clean W(110) surface, surface W atom (bonded to H and 10 W, and to C of the adsorbate; level with the adsorbate-free surface's top heavy atom; one of 4 alike) beside the adsorbed product of the step AlMe2* → AlMe* + Me* (earlier: AlMe3 monomer dissociates at its bond to Me), adsorbate coverage of 0.88 per nm²; r2SCAN ΔSCF on r2SCAN+rVV10 geometries (remark: its lab check passed, but had no case like this; the product may have lower forms); core-level W 4f7/2 binding energy (from the Fermi level, calibrated to one measured line): 31.24 eV; core-level W 4f7/2 binding-energy shift (relative to the substrate's own line): -0.15 eV; initial-state part of the W 4f7/2 shift (relative to the substrate's own line): 0.02 eV; final-state (screening) part of the W 4f7/2 shift (relative to the substrate's own line): -0.17 eV